- Cs2NaMoF6 (Fm-3m): PBEsol E_form -2.63 eV per atom
- Lu4BC5 (P4/mmm): r2SCAN E_form -0.50 eV per atom
- CuFeCl4 (I-4): r2SCAN E_form -0.98 eV per atom
- MnV2O7 (P21/c): r2SCAN+U E_form -2.13 eV per atom
- NaAg2F6 (C2/c): r2SCAN E_form -1.64 eV per atom
- LaIr2Ge2 (P4/nmm): r2SCAN E_form -0.87 eV per atom
- TaNbRe2 (Fm-3m), ISPIN = 1: r2SCAN E_form -0.43 eV per atom
- LiOH·H2O (Cm): r2SCAN+D4 E_form -1.31 eV per atom; vs lab value: LiOH(H2O) (C2/m): formation enthalpy -788.3 kJ/mol (298 K)